DFT results

formula; symmetry; method; result
Rb4Ce3PuSe8; R-3m; HSE06; theoretical energy band gap 2.5 eV
Ba6Bi3P; P21/c; HSE06; theoretical energy band gap 1.0 eV
Li2CeN2; P-3m1, trigonal; r²SCAN shifted to the HSE06 gap; "n∞ 2.59; electronic part of the relative permittivity (εel) 6.70; index of refraction at 589 nm 2.82; optical birefringence (λ → ∞) 0.309; Δn at 589 nm 0.377; νd 7.4"
Cs4CaCd3Cl12; Im-3m; r²SCAN+rVV10; "Cs 5p PDOS per atom integrated over occupied states 6.0; centre of gravity of the occupied Cs 5p states with respect to the top of the valence band -5.99 eV; Cd 4d PDOS per atom integrated over occupied states 10; centre of gravity of the occupied Cd 4d states with respect to the top of the valence band -6.67 eV; Cl 3p PDOS per atom integrated over occupied states 5.7; centre of gravity of the occupied Cl 3p states with respect to the top of the valence band -1.27 eV"